At the PBEsol level, V substituting for Zr (site 2 of 2) in Mg2Zr3O8 (space group C2/m) (1 in 6) shows a theoretical largest gap near E_F of 2.164 eV and a theoretical gap between the highest occupied and lowest unoccupied levels of 0.000 eV. At the HSE06 level, a (001)-oriented surface of Ti₂GeO₆ (space group P4₂/mnm, #136) (t_film = 17.6 Å) shows a theoretical lowest direct bandgap of 3.025 eV. According to HSE06, the (110) surface of RbKCdO2 (space group I4mm) (5.6 Å film) has a theoretical lowest direct bandgap of 3.069 eV. According to PBEsol, Co₅GaC₂ (space group Immm, #71) (remark: not the ground state) has an average volume per atom of 9.3 A^3/atom. At the HSE06 level, Sn substituting for In in Ag5ZnIn (space group P4/mmm) (1 in 4) shows a density of electronic states g(E) within roughly 0.4 eV on either side of the Fermi level of 0.302 states/eV per atom. At the r2SCAN+D3(BJ) level, the (010) surface of Ag4Al3 (space group Cm) (5.9 Å film) shows a work function of 4.17 eV. At the WC level, SrSnS₂ (space group Pmn2₁, #31) shows an average volume per atom of 25.7 A^3/atom. According to HSE06, a neutral Sc vacancy in Sc2HfIn3 (space group P4/mmm) (24-atom cell) has a density of electronic states g(E) within roughly 0.4 eV on either side of the Fermi level of 0.536 states/eV per atom.